First-principles data

Ga4Se3S (Cm)
functional: HSE06+D3(BJ)
remark: doubtful: it includes the strain energy of another functional's geometry
excess enthalpy over a mechanical mixture of P-6m2 GaSe and P-6m2 GaS: 5.496 meV atom⁻¹